[r²SCANh] YInZn2Si2N6 in P1 (remark: doubtful: it includes the strain energy of another functional's geometry): energy of mixing from YZnSiN3 and InZnSiN3 in the Cc structure = 3.196 meV/atom